compound	space group	case	functional	result
orthorhombic Na3Ca2BiO6	Fddd, #70	(001) face, 5.0 Å film	HSE06 hybrid DFT	mean distance to the nearest neighbour 2.203 Å; distance between the film's outermost nuclei 3.218 Å; shortest distance between two atoms 2.091 Å
hexagonal TiSe2	P6_3/mmc, #194	nanosheet, 3 layers	r²SCAN+D3(BJ)	mean distance to the nearest neighbour 2.554 Å; height between the outermost atoms 15.36 Å; mean spacing of the layers 6.146 Å
Nb11W	Immm	(001) surface, 4.9 Å film	r2SCAN meta-GGA	mean distance to the nearest neighbour 2.702 Å; distance between the film's outermost nuclei 2.891 Å; shortest distance between two atoms 2.674 Å
orthorhombic WMoC	Pca2_1, #29	(100) face, 6.0 Å film	r2SCAN meta-GGA	mean distance to the nearest neighbour 2.069 Å; distance between the film's outermost nuclei 4.660 Å; shortest distance between two atoms 2.037 Å